O adatom on Ru(10$\bar{1}$5) precovered with 11.8 O atoms per nm², surface cell area 1.35 nm² by r2SCAN+rVV10//rev-vdW-DF2 (remark: the same calculation in rev-vdW-DF2 missed its lab check on clean surfaces; the layer rearranges into a higher form than its reference, and a lower one may exist; the search may have missed a lower arrangement of the layer) → E$_{form}$ using H$_2$O gas and H$_2$ gas as references 1.01 eV, adsorption energy relative to that on the clean surface (positive = destabilized) 1.84 eV
the reaction SiH2I2* → SiH2I* + I* on Si-terminated Mo5Si3(110) by rev-vdW-DF2 (remark: the barrier may be too low, as DFT didn't follow the whole path; it probably has a faster way to split) → length of the breaking Si-I bond in the transition state 3.46 angstrom, rigid-slab imaginary frequency at the first-order saddle point, given as a positive number 22 1/cm, net Bader charge of the adsorbate at the transition state -0.52 e, zero-point energy correction to the forward activation energy -0.02 eV
HfSiO$_4$ (#141), interstitial vanadium diffusion, path: the lowest for long-range travel along one line, charge +2 by DFT-HSE06 (remark: not checked against measurements) → migration energy 1.01 eV, activation volume for migration (positive when the barrier increases with pressure) 2.6 Å^3
ZrCl$_4$ adsorbed on the clean adatom–rest-atom reconstructed Si(111)-(2×2) surface, associative (non-dissociative) adsorption at 0.65 nm⁻² by r2SCAN+rVV10 (remark: partly dissociated, with a bond stretched by over 18%; at best metastable, as a reacted form is lower in r2SCAN+rVV10) → net charge of the adsorbed species by Bader partitioning -0.46 e, shift in the local vacuum level above the surface upon adsorption 0.20 eV
the reaction AlH(CH3)2* → Al(CH3)2* + H* on Al-terminated Al3Ta(110) precovered with 5.7 I per nm², 1.4 nm² cell by harmonic transition-state theory on optB88-vdW//rev-vdW-DF2 (remark: the same calculation in rev-vdW-DF2 missed its lab check on clean surfaces' barriers; any barrier to entering the layer is left out) → log10 of the unblocked reaction probability per gas-surface encounter at 300 °C (no blocking by the layer) 0.0
gaseous PHEt, name: ethylhydridophosphorus by binary-encounter-Bethe (BEB) theory on G0W0 levels//ωB97X-D3(BJ) (remark: this method missed its lab check) → maximum of the total ionization cross section σ$_{ion}$(E) for electron collisions 10.4 Å²
HfO$_2$ with the monoclinic P21/c structure, Y acceptors on 6.25% of the cation sublattice, O-site vacancies (1.56%) providing charge compensation, epitaxially strained to the (111) plane of the polar phase at +3% biaxial strain, in its own lowest-energy orientation, single Hf$_{30}$Y$_2$O$_{63}$ SQS by HSE06 on r2SCAN+rVV10 geometries (remark: not checked against measurements) → highest occupied level relative to that of the polar Pca2_1 film, aligned at the anions -0.17 eV, CBM relative to the polar Pca21 film's CBM, anion-aligned -0.06 eV
Pd$_2$Al$_3$ (#164), brittle cleavage parallel to the (11$\bar{2}$0) crystallographic plane, D5₁₃, cleaved between planes 2.11 Å apart, Pd and Al outermost on both faces by DFT-r2SCAN → decohesion energy without relaxation at a separation of 0.15 Å beyond the equilibrium interplanar spacing 0.094 J/m2, decohesion energy without relaxation at a separation of 0.3 Å beyond the equilibrium interplanar spacing 0.315 J/m2, decohesion energy without relaxation at a separation of 0.45 Å beyond the equilibrium interplanar spacing 0.600 J/m2, decohesion energy without relaxation at a separation of 0.6 Å beyond the equilibrium interplanar spacing 0.909 J/m2, decohesion energy without relaxation at a separation of 0.8 Å beyond the equilibrium interplanar spacing 1.312 J/m2, decohesion energy without relaxation at a separation of 1.05 Å beyond the equilibrium interplanar spacing 1.758 J/m2
3C-SiC, Mn interstitial, +1 charge state, excluding phonon scattering by free carriers by PBEsol (partly with r2SCAN force constants) + T-matrix and Boltzmann transport (remark: the same calculation in r2SCAN missed its lab check on dopants that give free carriers; the defect's scattering is probably a little low; may not be converged in the phonon mesh) → 300 K lattice thermal conductivity at a defect density of 1E17 cm-3 482 W/(m K), lattice thermal conductivity (LTC) with 1 × 10^18 defects/cm^3 at room temperature 475 W/(m K), phonon thermal conductivity at room temperature and a defect density of 1 × 10¹⁹ cm⁻³ 419 W/(m K), κ$_{ph}$ (T = 300 K, N$_{def}$ = 1 × 10²⁰ cm⁻³) 242 W/(m K), κ$_L$ at room temperature with 1 × 10²¹ defects/cm³ 93.5 W/(m K)
polar orthorhombic HfO$_2$ (#29), Al–Al complex ($\mathrm{Al_{Hf}}$–$\mathrm{Al_{Hf}}$), charge -1, spin 1/2, about C1 symmetry, nucleus: O with 1 Al at 1.86 Å and 1 Hf at 2.20 Å, with the most spin by DFT-HSE06 (remark: this charge is never the stable one; the electron may be partly the host's own) → ¹⁷O Fermi contact term -48.3 MHz, anisotropic ¹⁷O hyperfine coupling constant b (A∥ = a + 2b) -113 MHz, quadrupolar coupling constant χ of oxygen-17 -12.0 MHz, electric field gradient asymmetry parameter 0.50, Voronoi atomic spin population ρ 0.729 electrons, s-projected spin magnetization within the atom's PAW sphere 0.011 electrons
ordered Ga$_{0.25}$Al$_{0.75}$P (#215), Ag interstitial, ordered alloy by DFT-HSE06 (remark: a lower state may be missing; this method missed its lab check) → q$_{max}$ (stable charge states) 1 e, minimum stable charge state -1 e
fluorite CaF$_2$, interstitial Hf ($\mathrm{Hf_{i}}$) diffusion, path: the lowest for long-range travel, charge +2 by DFT-HSE06 (remark: not checked against measurements) → migration energy 2.68 eV
non-crystalline In–Ga–Zn oxide with [In]:[Ga]:[Zn] = 5:1:6, O atom (neighbours Ga at 1.85 Å (which has 4 O), Zn at 2.10 Å (4 O), Zn at 2.11 Å (4 O), In at 2.48 Å (6 O); 1.64 Å from the defect) at an O vacancy (charge +2; the missing O was bonded to 1 In, 1 Ga and 2 Zn; nearest metals Zn at 1.9 Å, Zn at 2.2 Å, Ga at 2.4 Å, In at 2.6 Å and Zn at 3.1 Å), broadening of 1 eV, energy axis shifted so the ZnO peak matches experiment by LAK with a full core hole on r2SCAN geometries (remark: not checked against measurements; a learned potential made the glass) → O K-edge absorption cross section at the 1st of 3 peaks 1.02 Mb, maximum cross-section σ$_{max}$ of O K-edge absorption peak 2 of 3 0.84 Mb, σ$_{abs}$ at the 3rd of 3 O K-edge peaks 0.65 Mb
monoclinic HfO2(001) between TaN(001) electrodes, Al on Ta's site (0.3 Å outside the electrode's outer plane; nearest its centre are Al at 0.0 Å, O at 1.8 Å and N at 1.8 Å) in a stack by PBEsol on r2SCAN geometries (remark: atoms' shifts narrowly missed their lab check; one small model of the interface; the stack has a lower, rebuilt form; includes a wider rearrangement of the stack) → defect-induced initial-state O 1s CLS of a single atom at 1.8 Å from the centre of the defect 0.46 eV, defect-induced initial-state N 1s CLS of a single atom at 1.8 Å from the centre of the defect -0.05 eV, defect-induced initial-state N 1s binding-energy shift for one atom 1.9 Å from the defect center (lower-valued of 2 site types at that distance) -0.85 eV, initial-state N 1s core-electron binding energy shift (ΔCEBE) induced by the defect on one atom lying 1.9 Å from its centre, the higher in value of 2 classes at that radius -0.42 eV, defect-induced initial-state Ta 4f CLS of a single atom at 2.8 Å from the centre of the defect -0.24 eV, defect-induced initial-state Ta 4f CLS of a single atom at 2.9 Å from the centre of the defect 0.17 eV
Cu (#225), Sc solute by RPBE on r2SCAN geometries (remark: the same calculation in r2SCAN missed its lab check on differences between solutes) → Q$_{vac}$ (equilibrium, from the most stable site) 1.36 eV
adsorbed CHCN → adsorbed CHC + adsorbed N on θ-CuAl$_2$(101) with Al/Cu termination by rev-vdW-DF2 (remark: this method missed its lab check; the surface itself rearranges) → activation energy from the adsorbed reactant 1.18 eV
vapor-phase protonolysis MeCpRh(chd) + CH$_3$CH$_2$OH → Rh(CH$_3$CH$_2$O)(chd) + MeCpH, MeCpH: 1-methylcyclopentadiene, chd: 1,3-cyclohexadiene by transition-state theory with Eckart tunneling on ωB97M-V//ωB97X-D3(BJ) (remark: this method missed its lab check on rates) → log10 of the per-collision reaction probability at 100 °C in the high-pressure limit -24.5, log10 of the per-collision reaction probability at 200 °C in the high-pressure limit -20.6, log10 of the per-collision reaction probability at 300 °C in the high-pressure limit -18.0, log10 of the per-collision reaction probability at 400 °C in the high-pressure limit -16.2
non-crystalline In–Ga–Zn oxide with [In]:[Ga]:[Zn] = 2:3:1, O atom (bonded to 1 In, 1 Ga and 2 Zn; 3.94 Å from the defect) at interstitial H (charge -1; as a hydroxyl; nearest metals In at 2.6 Å, In at 2.7 Å, In at 2.7 Å, In at 2.8 Å and In at 2.9 Å) by DFT-r2SCAN (remark: not checked against measurements; a learned potential made the glass; it may ionize in a larger cell; metals trap two of the electrons, and in HSE06 such forms are almost never as stable as charge +1; includes a lasting rearrangement of the glass; without the cell's charged background, about 0.2 eV higher per unit of positive charge; with the core hole its sign may differ) → O 1s binding energy shift in the initial-state approximation, relative to the O mean in the pristine film 0.10 eV, change in the atom's initial-state O 1s binding energy on introducing the defect 0.00 eV
SnO$_2$ in the amorphous state, reaction Sn-O + CH3OH → Sn-OCH3 + H-O of one molecule with one Sn-O bond, arithmetic mean across 3 typical bonds by r2SCAN+rVV10 (remark: this method missed its lab check on reaction energies; a learned potential made the glass; the search is unsure in glasses with a metal; many such bonds gave no path; at some sites the attacked bond doesn't fully break; at some sites it includes a lasting rearrangement of the glass) → energy of the product minus that of the free molecule plus the empty glass 2.85 eV
SiH$_2$Cl$_2$ on GaN(10$\bar{1}$0) with OH on all top Ga sites and H on all top N sites, one per site, associative (non-dissociative) adsorption at 1.01 nm⁻² by ωB97M-V//r2SCAN+rVV10 (remark: not checked against measurements; at best metastable, as a reacted form is lower in r2SCAN+rVV10) → energy of adsorption, negative when adsorption is favorable -0.82 eV
Pb-doped SrTiO$_3$ perovskite (1 Pb replacing Sr per 8 f.u.), stress-free, space group R3, pseudocubic axes a ≤ b ≤ c by PBEsol on r2SCAN+rVV10 geometries (remark: not checked against measurements) → average Born effective charge of Ti along the a axis 6.93 e, average Born effective charge of Ti along the b axis 6.93 e, average dynamical effective charge of titanium in the c direction 6.93 e, average Born effective charge of O along the a axis -3.21 e, average Born effective charge of O along the b axis -3.21 e, average dynamical effective charge of oxygen in the c direction -3.21 e
reaction TiCpCl3* → Ti(cyclo[CCHCHCHCH])Cl3* + H* on Al-terminated Al3Ti(110) precovered with 7.1 CH3 per nm², surface cell area 1.4 nm² by rev-vdW-DF2 (remark: the layer has a lower arrangement that the search missed; the search may have missed a lower arrangement of the layer; the layer is metastable) → length of the breaking C-H bond in the transition state 1.37 angstrom, rigid-slab imaginary frequency at the first-order saddle point, given as a positive number 973 1/cm, zero-point energy correction to the forward activation energy -0.22 eV
an α-In2Se3-type monolayer of Ga2S2Se (S-Ga-Se-Ga-S from the bottom), in a form with both metals fourfold, on the polar form's lattice by DFT-PBEsol (remark: not checked against measurements) → ΔE relative to the polar phase 91.00 meV per 5-atom cell
monoclinic ZrO$_2$, Pd at the Zr position, spin-polarized, total moment 0 μB at charge state 0 and 1 μB at charge state -1 by DFT-HSE06 → (-1/0) acceptor level above the valence band 2.27 eV, (-1/0) acceptor level below the conduction band 3.02 eV
Si$_3$H$_8$ on Si-terminated tetragonal WSi$_2$(112) with 12.9 preadsorbed O atoms per nm², surface cell area 1.24 nm² by RPBE//rev-vdW-DF2 (remark: the same calculation in rev-vdW-DF2 missed its lab check on clean surfaces; the surface itself rearranges; it may split as it lands; may include a further rebuilding of the surface) → E$_{ad}$ (negative = bound) 0.40 eV, adsorption energy relative to that on the clean surface (positive = destabilized) 0.12 eV
a-InGaZnO$_4$ with OH coverage of 6.9 nm⁻², surface Ga atom (bonded to 4 O; 1.7 Å below the adsorbate-free surface's top heavy atom) beside the adsorbed product of the step O-In(acac)2* + H2O → O-In(OH)(acac)* + Hacac (earlier: In(acac)3 binds at O-H and loses acac as Hacac), coverage = 0.86/nm2 by HSE06 ΔSCF on r2SCAN+rVV10 geometries (remark: its lab check passed, but had no case like this; one small patch, and a learned potential made the glass; the surface is metastable, as it has a lower form; the product may have lower forms) → Ga 2p3/2 BE shift from the substrate signal -0.17 eV
bilayer of GaSe-type Ga2SSe (Se-Ga-Ga-S from the bottom) on HfS2 sliding from AbC AccA to AbC BaaB stacking, sites labeled bottom to top, uppercase for anions and lowercase for cations, strained to the same lattice parameter by DFT (LDA) (remark: not checked against measurements) → theoretical interfacial shear strength for sliding out of AbC AccA stacking 415 MPa
ordered Hf$_{0.5}$Zr$_{0.5}$O$_2$ (#7), Ta–H complex ($\mathrm{Ta_{Hf}}$–$\mathrm{H_{i}}$), N↑ − N↓ equivalent to 0 μB at q = 0 and 1 μB at q = -1, higher-lying local minimum at q = -1 by r2SCAN + one-dimensional multiphonon theory with HSE06 coupling (remark: from an extrapolated curve; such values missed their lab check badly, and real capture can be far faster) → σ$_n$ (direct multiphonon, 300 K, q = 0) 1.3e-15 cm²
non-crystalline In–Ga–Zn oxide with [In]:[Ga]:[Zn] = 1:1:2, Zn atom (bonded to 4 O; 3.31 Å from the defect) at an O vacancy with one H 2.1 Å away (charge -1; as H on metal; the missing O was bonded to 1 Ga and 3 Zn; the metals nearest to the vacant site are Ga at 1.5 Å, Zn at 1.7 Å, Zn at 1.8 Å, Zn at 2.0 Å and Zn at 3.3 Å) by HSE06 on r2SCAN geometries (remark: such values missed their lab check; a learned potential made the glass; it may ionize in a larger cell; metals trap two of the electrons, and in HSE06 such forms are almost never as stable as charge +1) → ⁶⁷Zn quadrupole coupling constant (C_Q) -21.2 MHz
an O vacancy with added N near the interface of amorphous HfO2 on amorphous InGa3Zn2O8, 1.4 Å into the amorphous InGa3Zn2O8 from interface 1 by HISS (remark: one site in one model; the glass itself may hold the carrier; includes a wider rearrangement of the stack; the same calculation in HSE06 missed its lab check) → E$_t$ − E$_v$ (+1/-1), a-InGa$_3$Zn$_2$O$_8$ 3.30 eV
aqueous Si-N bond-breaking etch reaction between two HF molecules and the Si(NH$_2$)F$_2$-NHSiH$_3$ cluster model of SiN_x, associative reaction path, 1 M etchant as a preformed complex, 3 added explicit waters by ωB97M-V/SMD//B3LYP-D4 (remark: this method missed its lab check) → relative Gibbs energy of the pre-reactive complex (25 °C, separated reactants as zero) 31.3 kJ/mol, first transition-state free energy referenced to the reactants at infinite separation (silicon–fluorine bond formation, 25 °C) 35.6 kJ/mol, relative free energy ΔG of the adduct IM1 at 25 °C (separated reactants taken as zero) -39.7 kJ/mol, Gibbs free energy ΔG at 25 °C of the second transition state, in which the Si–F bond forms and hydrogen is transferred, referenced to infinitely separated reactants -22.9 kJ/mol, Gibbs free energy of the second intermediate (adduct) relative to the separated reactants at 25 °C -45.7 kJ/mol, Gibbs free energy change for forming the third intermediate (adduct) from the isolated reactants at 25 °C -119.9 kJ/mol
clean (101) facet of anatase-phase TiO$_2$, ordered monolayer of the alcohol C10H5F17O (R-OH → RO* + H*, R = 1H,1H,2H,2H-perfluorodecyl, H* on a surface anion), 2.07 molecules per square nanometre, with 2 in the computational cell by r2SCAN+rVV10 on rev-vdW-DF2 geometries (remark: not checked against measurements) → average reaction energy per adsorbate (uncoated surface and gas as reference, negative = favourable) -1.84 eV